Calculated properties

Compound  Case  Theory  Remark  Result
an isolated pair of neutral S and Tc atoms  lowest electronic state found, spin-unrestricted  scalar-relativistic r²SCAN  -  net number of unpaired spins (0.6 Å apart) 3; net number of unpaired spins (0.7 Å apart) 1; net number of unpaired spins (0.8 Å apart) 3; net number of unpaired spins (0.9 Å apart) 3; net number of unpaired spins (1 Å apart) 1; net number of unpaired spins (1.1 Å apart) 1
an isolated pair of neutral Mg and Kr atoms  lowest electronic state found, spin-unrestricted  scalar-relativistic CCSD(T)  unlike r2SCAN's  net number of unpaired spins (0.3 Å apart) 2; net number of unpaired spins (0.35 Å apart) 2; net number of unpaired spins (0.4 Å apart) 2; net number of unpaired spins (0.45 Å apart) 2; net number of unpaired spins (0.5 Å apart) 2; net number of unpaired spins (0.6 Å apart) 2